Simulation summary

According to transition-state theory on rev-vdW-DF2//r²SCAN+rVV10 (no better than guessing on published processes), the initial uptake of (1-ethyl-1,4-cyclohexadiene)(ethylbenzene)ruthenium with no inhibitor on clean Ru(0001) against amorphous Al2O3 bearing 7.2 F/nm² (precursor pressure at the surface 10 Pa) (remark: this method missed its lab check on sticking probabilities; first steps on ideal surfaces, not a film's selectivity; one patch of a glass that a learned potential made; the slab has a lower form; this approach missed its lab check on selectivity; uptake on Ru(0001) may be too high; uptake on fluorinated Al2O3 is rough) has a log10 relative uptake rate of Ru(0001) with respect to the fluorinated surface of Al2O3 at 150 °C of 16.1, a log10 relative uptake rate of Ru(0001) with respect to the fluorinated surface of Al2O3 at 250 °C of 13.7 and a log10 relative uptake rate of Ru(0001) with respect to the fluorinated surface of Al2O3 at 350 °C of 12.0.